Simulation summary

Crystal & Space group & Case & Method & Result \\
\hline
Sr$_2$Sn & Pnma, No. 62 & - & r2SCAN+rVV10 & net spin moment 0.00 μB per atom \\
D0a TiCu$_3$ & - & (0 2 1) surface plane & r2SCAN meta-GGA & E$_{vac}$ − E$_F$ 4.42 eV \\
LiCaSb & Pnma & - & DD-RSH-CAM with spin-orbit coupling & calculated DD-RSH-CAM direct–fundamental gap difference E$_g$,dir − E$_g$ 0.00 eV \\
SrAg$_2$GeS$_4$ & I222, No. 23 & - & strained cells' stresses (r2SCAN) & longitudinal modulus used as AMSET input 73 GPa \\